Calculations on Au3NbTe4 (space group P-43m) with LDA yield a single-crystal elastic constant C44 of 17.16 GPa, a Poisson's ratio (Voigt–Reuss–Hill average) of 0.266, a longitudinal sound speed in the polycrystalline material of 2.646 km s⁻¹, a transverse sound velocity vt of the polycrystalline aggregate of 1.494 km s⁻¹ and a θD from the mean sound velocity of 161.8 K.
With r²SCAN, we obtain for Sr2CuS3 (space group Immm) (on the lattice of Ba2CuS3) a density of states within about 0.2 eV of the Fermi energy of 0.124 states/eV per atom.
Calculations on Be2ScWS3O3 (space group P1) with r2SCAN+D3(BJ)-ATM yield a mean atomic volume of 13 Å³ per atom.
With PBEsol, we obtain for TaNb2VC4 (space group P3m1) (on the lattice of TaNb2SiC4) a theoretical VBM–CBM gap of 0.0 eV.
Calculations on InPS2Se2 (space group C2) with r²SCAN yield a cell parameter a of 8.320 Å, a b of 9.285 Å, a c of 5.817 Å, a theoretical density of 3.772 g/cm3, an average nearest-neighbor distance of 2.183 Å and a conventional unit cell angle β of 133.9 degrees.
Calculations on ordered Mg0.2Hg0.2Zn0.6S0.6Te0.4 (space group Cm) with PBEsol (remark: without LO-TO splitting) yield a top zone-centre optical mode of 340 cm⁻¹.
With PBEsol, we obtain for LaYBi (space group Fmmm) a cell parameter a of 6.316 Å, a b of 6.317 Å, a c of 17.84 Å, a theoretical density of 8.154 g/cm3, an average nearest-neighbor distance of 3.139 Å and an average distance d_avg from La to the 8 nearest atoms of 3.285 Å.
With HSE06, we obtain for BeZn2Se3 (space group P3m1) (lattice fixed to that of BeZn2S3) a theoretical VBM–CBM gap of 3.0 eV.
With PBEsol, we obtain for Pb3MgSnTe5 (space group R3m) (remark: without LO-TO splitting) a top zone-centre optical mode of 199 cm⁻¹.
With HSE06+D3(BJ), we obtain for ordered Zr0.5Ti0.5Se0.75S1.25 (space group Cm) a theoretical VBM–CBM gap of 0.4 eV.
Calculations on Cs4NaLi3Se4 (space group I-42m) with PBEsol yield an ε∞ (isotropic average) of 4.483, a polarization-averaged long-wavelength refractive index of 2.117 and a double refraction (ne − no) of -0.053.
Calculations on WO3 (space group P-421m) (-0.75% biaxial strain in the (100) plane) with PET-OMat-S (machine-learned potential) (remark: doubtful) yield a strain energy per atom of 1.873 meV atom⁻¹ and a mean in-plane stress σ∥ (positive = tensile) of -2.784 GPa.
Calculations on PtN2O2 (space group R-3m) (at 1 GPa) with LDA yield a mean atomic volume of 12 Å³ per atom.
Calculations on ordered Mg0.25Cd0.75S0.5Se0.5 (space group R3m) with PBEsol yield a mean atomic volume of 26 Å³ per atom.
Calculations on IrAgCuAl (space group F-43m) with HSE06 yield a lowest zone-centre optic mode frequency (negative when imaginary) of 131.5 cm⁻¹.
Calculations on CsAgBr2 (space group P4/nmm) with mBEEF yield a formation energy of -1.3 eV atom⁻¹.
Calculations on KLuO2 (space group P6_3/mmc) with SevenNet-0 (machine-learned potential) yield a mean atomic volume of 15 Å³ per atom.
Calculations on Ti3Mg2 (space group R-3m) (-2.4% isotropic strain within the (0001) plane) with r²SCAN yield a lowest zone-centre optic mode frequency (negative when imaginary) of 170.1 cm⁻¹.
Calculations on TiGaB (space group P-6m2) (+1% biaxial strain in the (0001) plane, other dimensions held) with MACE-MPA-0 (machine-learned potential) (remark: without LO-TO splitting) yield a top zone-centre optical mode of 600 cm⁻¹.
With B1WC, we obtain for CaGeP2O8 (space group C2/m) a theoretical VBM–CBM gap of 6.0 eV.
With r²SCAN, we obtain for CaAuZn3 (space group I4mm) (remark: without LO-TO splitting) a top zone-centre optical mode of 196 cm⁻¹.
With SevenNet-l3i5 (machine-learned potential), we obtain for Mg3GaC (space group Pm-3m) a lowest zone-centre optic mode frequency (negative when imaginary) of 123.9 cm⁻¹.
Calculations on ordered SnS0.5Se0.25Te0.25 (space group Cm) with TASK yield a theoretical smallest direct gap of 0.250 eV.
With PBEsol, we obtain for Li4RaSb2 (space group R-3m) (+0.5% isotropic strain within the (0001) plane) a strain energy per atom of 0.308 meV atom⁻¹ and a mean in-plane stress σ∥ (positive = tensile) of 0.391 GPa.
With r2SCAN50, we obtain for manganese tantalate (space group C2/m) a maximum local spin moment of 4.682 Bohr magnetons.
With PBEsol, we obtain for Ga4B3Sb7 (space group R3m) a θD from the mean sound velocity of 303.9 K.
With r2SCAN+D3(BJ), we obtain for K2SrOsO6 (space group Fm-3m) a theoretical VBM–CBM gap of 1.3 eV.
With SevenNet-l3i5+D3(BJ) (machine-learned potential), we obtain for ordered MoS0.5SeTe0.5 (space group Pm) (-2% isotropic strain within the (001) plane) a lowest zone-centre optic mode frequency (negative when imaginary) of 85.10 cm⁻¹.
Calculations on Cs2SCl6 (space group Fm-3m) with PBEsol (remark: without LO-TO splitting) yield a top zone-centre optical mode of 345 cm⁻¹.
Calculations on ordered CuIn0.5Al0.5S2 (space group I-42m) with LDA yield a hole effective mass mh* harmonically averaged over directions of 0.333 m_e.
With r²SCAN, we obtain for Pt3Cu2 (space group R-3m) (at 8 GPa) a (V − V0)/V0 of -3.196 %.
Calculations on Hf3TiGa4Sb4 (space group I4mm) with r²SCAN yield a mean atomic volume of 21 Å³ per atom.